Computed values

At the GFN1-xTB (tight binding) level, B2NP (P-4m2) shows a calculated minimum direct energy gap of 3.228 eV.
According to r2SCAN0+SOC, lanthanum diselenide (LaSe2) (Immm) (under biaxial strain of +1.5% in the (010) plane) has a calculated minimum direct energy gap of 2.951 eV, an E_strain of 3.585 meV per atom and a mean in-plane normal stress in the tension-positive convention of 1.262 GPa.
According to AM05, Ag2VAsO6 (P-1) has a calculated minimum direct energy gap of 1.492 eV.
At the GW (G₀W₀@HSE06) level, SnHgAg2S3Se (Cm) shows a calculated minimum direct energy gap of 0.920 eV.
At the r2SCAN+D3(BJ) level, ordered Cd0.25Zn0.75Te (P-4m2) (under biaxial strain of -0.8% in the (001) plane) shows a calculated minimum direct energy gap of 1.544 eV.
According to DSH+SOC, MgPb3Se2Te2 (R3m) (under biaxial strain of +2% in the (10-10) plane) has a calculated minimum direct energy gap of 0.662 eV.
At the AM05 level, indium sesquioxide (In2O3) (C2/m) (in the unit cell of Sc2O3) shows a calculated minimum direct energy gap of 1.386 eV. In experiments on unstrained In2O3 (Ia-3), the band gap is 2.6 eV.
At the hybrid DFT (HSE06) level, BiLaSr2O6 (R-3) shows a calculated minimum direct energy gap of 4.207 eV.